Computed values

When hexagonal MnCoBa2O6 (P63mc, No. 186) is calculated with r²SCAN+U, the crystal density is 6.38 g/cm3 and the ΔE vs. competing phases is 53 meV/atom. We ran PBEsol on cubic BeCo2Ti (Fm-3m, No. 225) and found that its formation enthalpy is -0.46 eV/atom. When cubic CoCs2Cl6 (Fm-3m, No. 225) is calculated with r²SCAN+U+rVV10, the formation enthalpy is -1.33 eV/atom. When rhombohedral AcBN2 (R-3c, No. 167) is calculated with r²SCAN+rVV10, the formation enthalpy is -1.51 eV/atom. When SrNiTeO6 (P63) is calculated with r²SCAN+U, the calculated smallest valence-to-conduction band separation at the same k-point is 2.01 eV. When Mn3Ni2Si (Fd-3m) is calculated with r²SCAN, the volume per atom is 12.7 A^3/atom. We ran r²SCAN on K3NiSiO5 (C2/m) (remark: the magnetic order is undecided) and found that its magnetic moment per atom is 0.10 Bohr magnetons per atom. We ran r²SCAN+rVV10 on AgHgNiCl6 (Pc) and found that its current spin polarization P (maximized over direction) is 0.0 %, its largest altermagnetic band splitting is 0.00 eV, its average altermagnetic spin splitting is 0.000 eV and its energy of the lowest non-altermagnetic order relative to the lowest altermagnetic order is -15.0 meV per magnetic atom. When LiZrCo4 (F-43m) is calculated with PBE, the volume per atom is 13.0 A^3/atom. When rhombohedral SiAsH (R3c, No. 161) is calculated with r²SCAN+rVV10, the calculated bandgap is 2.27 eV. We ran r²SCAN on hexagonal Al3Zr2Hf2 (P6/mmm, No. 191) and found that its magnetic moment per atom is 0.00 Bohr magnetons per atom. When orthorhombic CoMnB (Fmmm, No. 69) is calculated with PBE, the maximum on-site magnetic moment is 1.17 μB, the volume magnetization μ0M is 0.99 T, the modulus of the electron spin polarization P(EF) is 15 % and the FM stabilisation energy against the most favourable competing order is 43 meV per magnetic atom. When tetragonal CdCe2N2Te2 (P42/nmc, No. 137) is calculated with r²SCAN+rVV10, the volume per atom is 23.2 A^3/atom. When FeMoO(PO4) (Pnma) is calculated with r²SCAN+U, the crystal density is 4.54 g/cm3 and the ΔE vs. competing phases is 11 meV/atom. When NdTlSb2 (Cmcm) (no spin) is calculated with r²SCAN+rVV10, the volume per atom is 31.6 A^3/atom. We ran r²SCAN+U on tetragonal ReFePb2O6 (P4/mmm, No. 123) and found that its magnetic moment per atom is 0.00 Bohr magnetons per atom. We ran r²SCAN+rVV10 on monoclinic Au2NaKO4 (C2/m, No. 12) and found that its magnetic moment per atom is 0.00 Bohr magnetons per atom. In the lab, Y2O2S (P-3m1) shows a density of 4.9 g/cm³ (Tb-activated phosphor). We ran r²SCAN on trigonal yttrium oxysulphide and found that its crystal density is 4.89 g/cm3 and its cohesive energy is 6.89 eV/atom. When tetragonal Mn2OI2 (I4/mmm, No. 139) is calculated with HSE06, the formation enthalpy is -1.25 eV/atom. We ran r²SCAN on tetragonal Cu2TlCsSe2 (P4mm, No. 99) and found that its formation enthalpy is -0.54 eV/atom. Measurements on TlF (Pbcm) find a formation enthalpy of -324.7 kJ/mol (298 K). When cubic TlF (thallium(I) fluoride) (P213, No. 198) is calculated with r²SCAN+rVV10, the formation enthalpy is -1.86 eV/atom. We ran r²SCAN+rVV10 on TiTa2Tc (P4mm) and found that its magnetic moment per atom is 0.00 Bohr magnetons per atom. We ran PBE on hexagonal Mn3Cr3BP2 (P-62m, No. 189) and found that its formation enthalpy is -0.38 eV/atom. We ran PBE on tetragonal BeIrLa (P4/nmm, No. 129) and found that its magnetic moment per atom is 0.00 Bohr magnetons per atom. When monoclinic ordered Hg0.8Cd0.2S (C2, No. 5) is calculated with r²SCAN, the formation enthalpy is -0.31 eV/atom. When rhombohedral MnAgF3 (R3, No. 146) is calculated with r²SCAN, the volume per atom is 13.6 A^3/atom. We ran r²SCAN on tetragonal BeNiThSi2 (I-4m2, No. 119) and found that its formation enthalpy is -0.68 eV/atom. When hexagonal ZnNi3Mg6 (P63/mmc, No. 194) (NM calculation) is calculated with r²SCAN, the formation enthalpy is -0.03 eV/atom. We ran r²SCAN on hexagonal Ga2Ru3Ce (P6/mmm, No. 191) and found that its crystal density is 9.34 g/cm3, its ΔE vs. competing phases is 96 meV/atom, its cohesive energy is 5.11 eV/atom and its DOS(EF) is 1.27 per eV per atom. When tetragonal Be2Co4NbSi2 (I4/mmm, No. 139) is calculated with r²SCAN, the magnetic moment per atom is 0.00 Bohr magnetons per atom. We ran HSE06 on monoclinic Na2SbAsSe4 (Pc, No. 7) and found that its calculated smallest valence-to-conduction band separation at the same k-point is 1.48 eV. We ran r²SCAN on tetragonal CrS (chromium monosulfide) (P42/mmc, No. 131) and found that its calculated bandgap is 1.48 eV.